{"compound": "δ′-NbN", "space_group": "P63/mmc", "system": "Ba substituting for Nb, 1 in 24", "method": "r2SCAN+rVV10", "DOS within ~0.4 eV of E_F [states/eV per atom]": 0.236}
{"compound": "Nb5In", "space_group": "P4/mmm", "system": "(110) surface, 4.8 Å film", "method": "HSE06", "electron work function [eV]": 4.52}
{"compound": "In3GaSe3S", "space_group": "Pm", "system": "sheet, 2 layers", "method": "HSE06+D3(BJ)", "remark": "doubtful", "ionization potential (IP) [eV]": 6.04}
{"compound": "SrRh2O6", "space_group": "P-31m", "system": "(11-20) face, 7.8 Å film", "method": "GGA-PBEsol", "max. atomic spin moment m_s [μB]": 0.184}
{"compound": "YIrO4", "space_group": "P21/c", "system": "(001) face, 7.2 Å film", "method": "r²SCAN", "ionization potential (IP) [eV]": 5.01}
{"compound": "SrAuBi", "space_group": "F-43m", "system": "(110) face, 7.5 Å film", "method": "BEEF-vdW", "remark": "doubtful: it includes the strain energy of another functional's geometry", "surface energy σ [J/m^2]": 0.48}
{"compound": "Ta2TiFe3As3", "space_group": "Amm2", "method": "r²SCAN", "remark": "doubtful: it relaxed to a cell whose proportions differ from the given one's by over 8%", "DOS within ~0.4 eV of E_F [states/eV per atom]": 0.567, "spin polarisation near the Fermi level [%]": 27.74, "max. atomic spin moment m_s [μB]": 2.075, "mixing energy relative to TiFeAs and TaFeAs in the P-62m structure [meV per atom]": -34.85}
{"compound": "Pt4Ni4Ga", "system": "thin (100)-oriented layer, about 8 Å thick (on the ordered crystal's own axes)", "method": "GGA-PBEsol", "remark": "doubtful", "magnetic moment per atom [μ_B/atom]": 0.32}
{"compound": "Au2Sn", "space_group": "I4/mmm", "method": "PET-OMAD-S (machine-learned potential)", "cell volume per atom [A^3/atom]": 19.3}
{"compound": "Ti2VMoC4", "space_group": "R3m", "system": "niobium-on-titanium substitution (site 1 of 2), 1 in 8", "method": "HSE06", "remark": "doubtful: the cell isn't fully relaxed", "energy of substitution [eV]": 0.24}
{"compound": "CaSnS2", "space_group": "P4/mmm", "method": "WC", "cell volume per atom [A^3/atom]": 23.1}
{"compound": "Ti3Mo2C5", "space_group": "C2/m", "method": "GGA-PBEsol", "cell volume per atom [A^3/atom]": 9.9}